hexagonal Li2O2
functional: r²SCAN+rVV10
net magnetic moment μ: 0.00 μB/atom

K2SO3 (P-3m1)
functional: r²SCAN+rVV10
net magnetic moment μ: 0.00 μB/atom

Ni2CaAs2 (I4/mmm)
functional: PBE
net magnetic moment μ: 0.00 μB/atom

UBa2O2Br2F4 (I4/mmm)
functional: r2SCAN
net magnetic moment μ: 0.00 μB/atom

In2RhZr2Li (P4/mmm)
functional: r2SCAN
net magnetic moment μ: 0.11 μB/atom

Al2TiLi4 (I4/mmm)
functional: r2SCAN
net magnetic moment μ: 0.00 μB/atom

NaNH2 (C2/c)
functional: r²SCAN+D3
net magnetic moment μ: 0.00 μB/atom

ordered AgBr0.5Cl0.5 (P4mm)
functional: vdW-DF-cx
net magnetic moment μ: 0.00 μB/atom

SnCaSe2 (R-3m)
functional: HSE06
net magnetic moment μ: 0.00 μB/atom

Ba11Sb3Te5F21 (P3m1)
functional: HSE06+D3
net magnetic moment μ: 0.00 μB/atom

VMnGe (Pnma)
functional: r2SCAN
net magnetic moment μ: 0.67 μB/atom

Sn3PF3 (R3c)
functional: r2SCAN
net magnetic moment μ: 0.00 μB/atom

KMgCl3 (Pm-3m)
functional: HSE06
net magnetic moment μ: 0.00 μB/atom

GaSrSbSe4 (Ama2)
functional: r²SCAN+rVV10
net magnetic moment μ: 0.00 μB/atom

Bi2Ge3Te6 (R3m)
functional: r²SCAN+D4
net magnetic moment μ: 0.00 μB/atom

Rh3Ge4 (I4_1/a)
functional: LDA
net magnetic moment μ: 0.00 μB/atom

MgCsSb (P4/nmm)
functional: r²SCAN+rVV10
net magnetic moment μ: 0.00 μB/atom

NbTlOF4 (Pbcm)
functional: r²SCAN+rVV10
net magnetic moment μ: 0.00 μB/atom

Hg5O2 (P-1)
functional: rev-vdW-DF2
net magnetic moment μ: 0.00 μB/atom

W3Cd2Rb2O12 (R3)
functional: r2SCAN
net magnetic moment μ: 0.00 μB/atom

SnGaBa (P3m1)
functional: r²SCAN+rVV10
net magnetic moment μ: 0.00 μB/atom

Mo2ScB6 (R-3m)
functional: PBEsol
net magnetic moment μ: 0.00 μB/atom

Ga2CaSiO6 (C2)
functional: r2SCAN
net magnetic moment μ: 0.00 μB/atom

Na2TeO4 (Pbam)
functional: PBEsol
net magnetic moment μ: 0.00 μB/atom